Simulation summary

Calculations on an interstitial H atom at the Σ9 (221)[1-10] symmetric tilt boundary of CsCl-structured RuAl (most stable site, one solute atom per 0.80 nm²) with DFT (r2SCAN) yield a closest H-Ru separation at the solute atom of 1.77 angstrom, a closest H-Al separation at the solute atom of 2.00 angstrom, a Bader charge of the H solute of -0.37 e and a Voronoi volume of the H solute of 9.2 Å^3. With DFT (r2SCAN), we obtain for H at the (11-23)[1-100] symmetric tilt grain boundary in hcp Ru (most stable site, one solute atom per 0.83 nm²) a closest H-Ru separation at the solute atom of 1.83 angstrom, a Bader charge of the H solute of -0.18 e and a Voronoi volume of the H solute of 9.3 Å^3. With DFT (r2SCAN), we obtain for H at the coincidence interface of Ru(0001) with β-Si3N4(0001) (most stable site, one solute atom per 1.58 nm², matched at 25:3 surface cells, rotated by 30°, Si3N4 strained by 2.6% and 2.6%) (remark: an idealized interface, with no sites tried inside the Si3N4) a closest H-Ru separation at the solute atom of 1.83 angstrom, a closest H-N separation at the solute atom of 2.47 angstrom, a Bader charge of the H solute of -0.24 e and a Voronoi volume of the H solute of 11.2 Å^3. Calculations on H at the coincidence boundary between Ru (0001) and hexagonal wurtzite AlN (000-1) terminated by N (most stable site, one solute atom per 0.76 nm², matched at 4:3 surface cells, rotated by 30°, AlN strained by 0.5% and 0.5%) with DFT (r2SCAN) (remark: an idealized interface, with no sites tried inside the AlN) yield a closest H-Ru separation at the solute atom of 1.74 angstrom, a closest H-N separation at the solute atom of 2.36 angstrom, a Bader charge of the H solute of -0.22 e and a Voronoi volume of the H solute of 8.5 Å^3. Calculations on interstitial H at the coincidence interface of RuAl(110) with Ti-terminated TiN(111) (most stable site, one solute atom per 1.64 nm², matched at 13:21 surface cells, rotated by 11.3°, TiN strained by 1.7% and -1.2%) with DFT (r2SCAN) (remark: an idealized interface, with no sites tried inside the TiN) yield a closest H-Ru separation at the solute atom of 1.73 angstrom, a closest H-Ti separation at the solute atom of 1.95 angstrom, a Bader charge of the H solute of -0.57 e and a Voronoi volume of the H solute of 9.3 Å^3.